Simulation summary

Crystal; Symmetry; Case; Method; Result
CsKPb2I6; P4/mmm; -; GGA-PBEsol; hole effective mass (harmonic mean over directions) 0.117 mₑ
InGa5P3As3; Pm; -4.5% uniaxial strain along [100]; GGA-PBEsol; "hole effective mass (harmonic mean over directions) 0.153 mₑ; elastic strain energy 16.49 meV/atom; tension-positive uniaxial stress -5.110 GPa"